Calculated properties

Crystal; Functional; Result
TlF(100) [Pbcm]/NdN(100) [Fm-3m] interface; r2SCAN+rVV10; "work of separation 0.434 J/m²; minimum atom–atom distance between film and substrate 3.66 angstrom; interfacial dipole 0.177 eV"
NbSb2(20-1) [C2/m]/Cu(110) [Fm-3m] interface; r2SCAN+rVV10; "work of separation 2.26 J/m²; minimum atom–atom distance between film and substrate 2.47 angstrom; contact potential difference Φ(NbSb2) − Φ(Cu) 0.276 eV"